Simulation summary

r2SCAN run on amorphous InGaZnO_x (In/Ga/Zn molar ratio 2/1/2), O atom (bonded to 2 In and 2 Zn at 1.93 to 2.22 Å), defect-free, quenched sample 3 (remark: such values missed their lab check; a learned potential made the glass) finished: quadrupole coupling C_Q of ¹⁷O = -1.45 MHz, field-gradient asymmetry η = 0.59
HSE06 run on a-HfO2/a-SiO2 stack, O atom (bonded to 1 Si at 1.64 Å and 2 Hf at 2.15 to 2.28 Å; 2.3 Å from the defect's centre; 1.2 Å into the amorphous HfO2 from the interface) at an O vacancy (charge +1; spin moment 1 μB; 2.7 Å into the amorphous HfO2 from the interface) in a stack (remark: one small model of the interface; includes a wider rearrangement of the stack) finished: intrinsic-atomic-orbital (IAO) charge of O (ground state) = -0.87 e
transition-state theory on HSE06-D3(BJ)//r²SCAN+rVV10 run on amorphous Al2O3 with 7.2 OH/nm², reaction Mo(CO)6 → Mo(CO)5* + CO at a full inhibitor layer of 1-octanethiol (bound by OctSH + OH* → C8H17S* + H2O; 4.5 per nm²), less one molecule per cell,, 1.11 nm² cell, gas at 10 Pa (remark: not checked against measurements; from a constrained structure, not a true saddle; one patch of a glass that a learned potential made; the slab has a lower form; with estimated vibrations) finished: log10 of the rate constant of the reaction from the adsorbed state in s⁻¹ (250 °C) = -32.8
r²SCAN on HSE06 geometries run on monoclinic ZrO2 [P2_1/c], substitutional carbon on the oxygen site, charge +2, spin 1, on the O site with 3 Zr at a mean 2.09 Å, about C1 symmetry, nucleus: Zr with 6 O at 2.03 to 2.19 Å and 1 C at 2.40 Å, 2.4 Å from the atom with the most spin (remark: this charge is never the stable one; the ground state is unsure; the isotropic part lacks core polarization; in a test radical the isotropic part was over 25% off the all-electron value) finished: axial ⁹¹Zr hyperfine coupling b (A∥ = a + 2b) = -5.36 MHz